Calculated properties

Q: What does r²SCAN give for a slab cut parallel to the (10-11) plane of Cr6Ta7 (thickness t ≈ 8 Å)?
A: The D(E) averaged from about 0.2 eV below to about 0.2 eV above E_F is 1.058 states/eV per atom.

Q: What does OFR2 give for C3GeSi3Sn (space group P3m1, #156)?
A: The D(E) averaged from about 0.4 eV below to about 0.4 eV above E_F is 0.125 states/eV per atom.

Q: What does MACE-MPA-0 (machine-learned potential) give for Pt3NiAl4 (space group P4/mmm) (remark: doubtful: it relaxed to a cell whose proportions differ from the given one's by over 8%)?
A: The c44 is 72.50 GPa and the VRH Poisson's ratio is 0.369.

Task: estimate the HSE06 result for MgRu2Sn2 (space group P4/mbm).
Answer: D(E) averaged from about 0.2 eV below to about 0.2 eV above E_F 0.299 states/eV per atom

Task: estimate the PET-OMat-S+D3(BJ) (machine-learned potential) result for a neutral Ag vacancy in RbAgI2 (space group I-4m2) (36-atom cell, from the pure elements).
Answer: E_form 0.30 eV

Q: What does MACE-MPA-0 (machine-learned potential) give for a (110)-oriented Rh3TaTi2 surface (space group P4/mmm, #123) (film 6.2 angstroms in thickness)?
A: The surface energy is 2.11 J/m2.

Task: estimate the B3PW91 result for O5SeSn (space group C2/c, #15).
Answer: absorption edge at α = 10 μm⁻¹ 5.499 eV, reflectance at 589 nm 7.865 %, n(589 nm) 1.780, imaginary part of the refractive index at 589 nm 0.000, n(193 nm) 2.008 and imaginary part of the refractive index at 193 nm 0.433

Task: estimate the PBEsol+SOC result for a (100)-oriented CoCu2Pt surface (space group I4/mmm, #139) (film 3.6 angstroms in thickness).
Answer: work function φ 4.92 eV

Q: What does BLYP give for GeNiZr (space group P4/nmm, #129)?
A: The D(E) averaged from about 0.4 eV below to about 0.4 eV above E_F is 0.593 states/eV per atom.

Q: What does PBEsol give for a neutral palladium antisite on the gold site (8-fold site) in Au4PdSr (space group P-6m2, #187) (calculated in a cell of 36 atoms) (remark: doubtful)?
A: The D(E) averaged from about 0.4 eV below to about 0.4 eV above E_F is 0.247 states/eV per atom.

Task: estimate the r²SCAN result for Ga4B3P7 (space group Cm).
Answer: calculated widest band gap in the vicinity of the Fermi level 0.870 eV and calculated HOMO-LUMO energy gap ΔE_HL 0.870 eV

Q: What does PBEsol give for a neutral F interstitial in RbAgSiF6 (space group P312) (27-atom cell)?
A: The M_tot per cell is 1 Bohr magnetons and the highest spin moment of any atom is 0.281 Bohr magnetons.

Q: What does PBEsol give for a neutral Ti vacancy in K2TiWN4 (space group I-4) (40-atom cell)?
A: The M_tot per cell is 4 Bohr magnetons and the highest spin moment of any atom is 0.311 Bohr magnetons.

Task: estimate the r²SCAN result for the (110) surface of KTlSe3 (space group Cmc21) (18.0 Å film).
Answer: conduction band minimum below the vacuum level 4.01 eV

Q: What does r²SCAN give for the (100) surface of Rb2CdSnTe4 (space group I-42m) (13.1 Å film)?
A: The conduction band minimum below the vacuum level is 4.08 eV.

Task: estimate the BEEF-vdW result for a neutral yttrium antisite on the lanthanum site in La2O3Y (space group P-3m1, #164) (24-atom cell, chemical potentials of the pure elements) (remark: doubtful: it includes the strain energy of another functional's geometry).
Answer: E_form 0.21 eV

Q: What does r²SCAN give for Mg2Nb16C9 (space group Cm) (far pair)?
A: The D(E) averaged from about 0.4 eV below to about 0.4 eV above E_F is 0.506 states/eV per atom.

Task: estimate the r2SCAN+SOC result for a (001)-oriented Nb5PtRu6 surface (space group Immm, #71) (film 6.3 angstroms in thickness).
Answer: calculated band gap E_g 0.00 eV

Task: estimate the HSE06 result for an arsenic-on-selenium substitution in SeTeW (space group Pmmn, #59) (1 out of 8).
Answer: calculated widest band gap in the vicinity of the Fermi level 0.678 eV and calculated HOMO-LUMO energy gap ΔE_HL 0.000 eV

Q: What does PBEsol give for a (10-10)-oriented HfN surface (space group P63/mmc, #194) (film 8.1 angstroms in thickness) (remark: doubtful)?
A: The D(E) averaged from about 0.2 eV below to about 0.2 eV above E_F is 0.347 states/eV per atom.

Task: estimate the EAM (force field) result for MoTa5W6 (space group Immm, #71).
Answer: compression modulus 250 GPa

Q: What does LDA give for an isolated sheet of I6In2Zr (space group R-3, #148) (1 monolayer)?
A: The E_vac − E_VBM is 5.60 eV.

Q: What does PET-OMat-S (machine-learned potential) give for AlPt4Sc2Si (space group Amm2, #38)?
A: The cell volume per atom is 16.4 Å³ per atom.

Task: estimate the MACE-MPA-0 (machine-learned potential) result for Ba2Cu2O3 (space group C2/m).
Answer: minimum optical phonon frequency ω_min at the Γ point (imaginary modes negative) 48.99 1/cm

Q: What does r2SCAN+SOC give for a neutral Zn vacancy in Hf4ZnGaN2 (space group P-6m2) (32-atom cell)?
A: The D(E) averaged from about 0.4 eV below to about 0.4 eV above E_F is 0.372 states/eV per atom.

Q: What does r²SCAN give for a (10-10)-oriented hexagonal OZr surface (film 12.1 angstroms in thickness)?
A: The average nearest-neighbour interatomic distance is 2.183 angstrom, the slab thickness d between the centres of the outermost atoms is 10.39 angstrom and the shortest interatomic distance d_min is 2.142 angstrom.

Task: estimate the SevenNet-0 (machine-learned potential) result for the (110) surface of SrMg2CrN4 (space group Pmn21) (8.8 Å film).
Answer: surface energy 0.65 J/m2

Q: What does r²SCAN give for a (11-20)-oriented RhS2Te surface (space group R-3m, #166) (film 7.1 angstroms in thickness)?
A: The D(E) averaged from about 0.2 eV below to about 0.2 eV above E_F is 0.291 states/eV per atom.

Q: What does PBEsol give for ordered Ba1.5Sr0.5Ca2Bi2S (space group Amm2, #38)?
A: The formation energy is -1.33 eV atom⁻¹.

Task: estimate the SG4 result for ordered InTe0.4Se0.4S0.2 (space group R3m, #160).
Answer: D(E) averaged from about 0.2 eV below to about 0.2 eV above E_F 0.419 states/eV per atom

Q: What does r²SCAN give for a neutral fluorine interstitial defect in Cs2Ga3 (space group Fmmm, #69) (calculated in a cell of 30 atoms)?
A: The largest displacement of a host atom is 0.503 angstrom.

Task: estimate the r2SCAN+D3(BJ) result for a neutral vanadium antisite on the zinc site in NV2Zn (space group R-3m, #166) (28-atom cell, chemical potentials of the pure elements).
Answer: E_form -0.24 eV